Simulation summary

Pb3SnTe4 (Pmn21)
functional: r2SCAN+rVV10
effective electron mass in the b direction: 0.35 m_0
effective electron mass in the a direction: 0.44 m_0
electron effective mass along the c axis: 3.5 m_0